Simulation summary

tetragonal Pt8Ta(001) in I4/mmm, tetragonal (7.8 Å film) was studied in HISS (remark: doubtful: it includes the strain energy of another functional's geometry), where its surface energy equals 2.5 J/m2.

Within DFT-HSE06, monoclinic Ag2SiTe3(010) in Cc, monoclinic (19.9 Å film) is found to have a surface energy of 0.3 J/m2.

hexagonal AuHf6As2(10-10) in P-62m, hexagonal (19.3 Å film) was studied in SOGGA (remark: doubtful: it includes the strain energy of another functional's geometry), where its surface energy equals 2.0 J/m2.

hexagonal Ir3Ru(0001) in P63/mmc, hexagonal (10.9 Å film) was studied in optB88-vdW (remark: doubtful: it includes the strain energy of another functional's geometry), where its surface energy equals 2.8 J/m2.

tetragonal Ti3Sb(101) in I4/mcm, tetragonal (4.6 Å film) was studied in r²SCAN+SOC (remark: doubtful: it includes the strain energy of another functional's geometry), where its surface energy equals 1.4 J/m2.

Within r²SCAN+SOC, the (100) surface of Pt4CuGa in C2/m (11.0 Å film) (remark: doubtful: it includes the strain energy of another functional's geometry) is found to have a surface energy of 1.8 J/m2.

Within MACE-MPA-0 (machine-learned potential), rhombohedral TiMgN2(11-20) in R-3m, rhombohedral (7.5 Å film) is found to have a surface energy of 2.4 J/m2.

rhombohedral RhNaSe2(11-20) in R-3m, rhombohedral (3.8 Å film) was studied in DFT (LDA) (remark: doubtful: it includes the strain energy of another functional's geometry), where its surface energy equals 0.8 J/m2.

Within PET-OMat-S (machine-learned potential), the (100) surface of YRh2GaSi in P4/nmm (6.1 Å film) is found to have a surface energy of 1.4 J/m2.

orthorhombic GaHg2CsSe4(001) in I222, orthorhombic (13.7 Å film) was studied in DFT (LDA) (remark: doubtful: it includes the strain energy of another functional's geometry), where its surface energy equals 0.3 J/m2.

Within PET-OMat-S (machine-learned potential), the (101) surface of Hf5PtZn4 in P4/mmm (12.9 Å film) is found to have a surface energy of 1.6 J/m2.

Within DFT-r2SCAN, rhombohedral Al4PtCo2Ru(11-20) in R-3m, rhombohedral (10.3 Å film) is found to have a surface energy of 2.1 J/m2.

orthorhombic SnNi5(100) in Cmmm, orthorhombic (3.7 Å film) was studied in PBEsol+SOC, where its surface energy equals 2.0 J/m2.

Within PET-OMAD-S (machine-learned potential), trigonal RhKTe2(10-10) in P-3m1, trigonal (7.1 Å film) is found to have a surface energy of 0.5 J/m2.

hexagonal Ga3Ba(10-11) in P63/mmc, hexagonal (14.5 Å film) was studied in DFT-HSE06 (remark: doubtful: it includes the strain energy of another functional's geometry), where its surface energy equals 0.6 J/m2.

Within HISS+SOC, trigonal La2UO6(11-20) in P-3m1, trigonal (5.9 Å film) (remark: doubtful: it includes the strain energy of another functional's geometry) is found to have a surface energy of 0.7 J/m2.

Within SevenNet-l3i5 (machine-learned potential), tetragonal Ni8Pt(100) in I4/mmm, tetragonal (11.2 Å film) is found to have a surface energy of 2.4 J/m2.

tetragonal SnBe2SiP4(100) in I-4, tetragonal (10.5 Å film) was studied in DFT-r2SCAN, where its surface energy equals 1.2 J/m2.

β-boric oxide(010) (6.9 Å film) was studied in GAM (remark: doubtful: it includes the strain energy of another functional's geometry), where its surface energy equals 0.3 J/m2. When B2O3 (phase not stated) is measured, the mean surface energy is 0.096 J/m² (solid).

tetragonal SnPd2Sc2(100) in P4/mbm, tetragonal (15.0 Å film) was studied in DFT-r2SCAN, where its surface energy equals 1.4 J/m2.

The (101) surface of Ru4AuAl5 in P4/mmm (8.9 Å film) was studied in MS-B86bl (remark: doubtful: it includes the strain energy of another functional's geometry), where its surface energy equals 2.6 J/m2.

Within SOGGA, tetragonal GaRh2V(100) in I4/mmm, tetragonal (5.9 Å film) (remark: doubtful: it includes the strain energy of another functional's geometry) is found to have a surface energy of 2.6 J/m2.

orthorhombic ZnBeS2(100) in Pna21, orthorhombic (15.5 Å film) was studied in SCAN+rVV10 (remark: doubtful: it includes the strain energy of another functional's geometry), where its surface energy equals 0.7 J/m2.

Within MS-B86bl, trigonal Cu2BaSe2(11-20) in P-3m1, trigonal (4.2 Å film) (remark: doubtful: it includes the strain energy of another functional's geometry) is found to have a surface energy of 0.1 J/m2.

The (110) surface of Ba4SrZn5 in P4/mmm (5.6 Å film) was studied in PET-OMAD-S (machine-learned potential), where its surface energy equals 0.3 J/m2.

tetragonal CrMoW(100) in P4/nmm, tetragonal (6.1 Å film) was studied in DFT-PBEsol, where its surface energy equals 3.7 J/m2.

Within DFT-PBEsol, monoclinic Sn2Pd4Ca3(010) in C2/m, monoclinic (6.8 Å film) is found to have a surface energy of 1.1 J/m2.

Within DFT-r2SCAN, VLiSi2O6 clinopyroxene(001) in C2/c, monoclinic (4.9 Å film) is found to have a surface energy of 1.6 J/m2.

Within DFT-PBEsol, the (100) surface of BaPdP in I41md (6.6 Å film) is found to have a surface energy of 0.9 J/m2.

hexagonal ZnLaSi(11-20) in P-6m2, hexagonal (4.2 Å film) was studied in r²SCAN+SOC, where its surface energy equals 1.3 J/m2.

Within DFT-PBEsol, the (11-20) surface of Ni5Cu in P-6m2 (6.1 Å film) is found to have a surface energy of 2.6 J/m2.

tetragonal SnIr2SrSb(100) in P4/nmm, tetragonal (8.8 Å film) was studied in MACE-MPA-0 (machine-learned potential), where its surface energy equals 0.8 J/m2.